According to LAK + Boltzmann transport with a constant relaxation time, AuNa2 in I4/mcm (r²SCAN geometry) (remark: the same calculation in r2SCAN missed its lab check on Hall coefficients for a constant mean free path; a component's sign depends on the scattering that is assumed; so anisotropic that a polycrystal's value can lie far from the mean) has an ordinary Hall effect (OHE) coefficient in a weak a-axis magnetic field at 295 K (negative for electrons) of -1.33 ×10⁻¹⁰ m³/C, an ordinary Hall coefficient R_0 in the low-field limit (T = 295 K, H ∥ c, negative for electrons) of 1.07 ×10⁻¹⁰ m³/C and a directional mean of the ordinary Hall coefficient for ω_cτ ≪ 1 at 295 K (R_H < 0 for electrons) of -0.528 ×10⁻¹⁰ m³/C.
According to transition-state theory on r²SCAN+rVV10, the reaction Hf(NMe2)4 → C8H23HfN4* + H* (by C-H scission; Hf(NMe2)4 = tetrakis(dimethylamido)hafnium) at a full inhibitor layer of CF3COOH (bound by CF3COOH → C2OF3* + O* + ½ H2; 3.4 per nm²) on bare (110) face of tungsten (at a gas pressure of 10 Pa, in a 1.48 nm² simulation cell) (remark: not checked against measurements; a product has no bond to the surface, and might desorb; from a constrained structure, not a true saddle; with estimated vibrations) has a log10(k_rev/s⁻¹) at 250 °C of 9.4.
According to ωB97M-V//ωB97X-D3(BJ), gas-phase negative ion formation via e⁻ + NHCl2 → NCl2 + H⁻ (remark: not checked against measurements) has a reaction threshold energy from thermochemistry at 0 K of 2.62 eV.
According to PBEsol, the band of the bend of SiH bonded to Ge (mixed with the bend of H bonded to two Si; one mode per cell) at the reacting site after the step SiH2Cl* → SiH* + HCl(g) (at two bonded surface atoms (Ge-SiH2Cl and Ge-H)) on Si(110) covered with hydrogen except at the reacting site (computational cell 1.3 nm² in area) (remark: the product may have lower forms) has a ν̃_harm of 589 cm^-1.
According to r2SCAN, the chlorine–fluorine complex (Cl_O–F_O) in monoclinic ZrO2 in P21/c (most stable geometry for each charge state) (remark: not checked against measurements) has a relaxation volume (charge state +1, electron reservoir at the VBM) of 3.7 Å^3 and a ΔV_rel (q = +1, E_F = E_C) of 3.8 Å^3.
According to HSE06 ΔSCF, a C atom (bonded to 4 Si at 1.83 to 2.10 Å; 1.3 Å from the defect's centre; 0.7 Å into the 4H-SiC from the interface) at an O vacancy (charge 0; 0.6 Å into the amorphous SiO2 from the interface) in a stack of SiO2 on 4H-SiC(11-20) (remark: atoms' shifts narrowly missed their lab check; one small model of the interface) has a C 1s core-level shift (CLS) referenced to the same atom in the defect-free cell of -1.39 eV.
At the PBEsol level, nitrogen at an interstitial site (N_i) in CaSi in Cmcm (remark: not checked against measurements) shows a relative formation energy of N (most stable site = 0) under extreme Ca-rich conditions, at which a native defect forms at no energy cost of 0.00 eV, a relative formation energy of N (most stable site = 0) under extreme Si-rich conditions, at which a native defect forms at no energy cost of 0.00 eV and a ΔE_f relative to the most stable N site (midpoint chemical potentials) of 0.00 eV.
According to DD-r²SCAN, a vacancy of O next to a vacancy of O in alpha-quartz GeO2 in P3121 (in its lowest form at each charge) (remark: not checked against measurements) has an algebraically smallest eigenvalue of P_ij, the elastic dipole tensor, in the 0 charge state (positive if the crystal expands) of -10.1 eV, a second-largest principal component of the elastic dipole tensor for charge state 0 (positive if the defect expands the lattice) of -2.8 eV and an elastic dipole tensor, max. principal value (q = 0, > 0 for expansion) of -0.8 eV.